Calculated properties

HgNaFr2F6 (Fm-3m)
functional: r2SCAN
mean Bader basin volume (Fr): 35.4 Å³
mean Bader basin volume (Na): 8.4 Å³
mean Bader basin volume (Hg): 15.5 Å³
mean Bader basin volume (F): 15.4 Å³

BaCu4As3 (P4/mmm)
functional: r2SCAN
reflectance (450 nm): 21 %
reflectance (550 nm): 35 %
reflectance (633 nm): 53 %
reflectance (650 nm): 54 %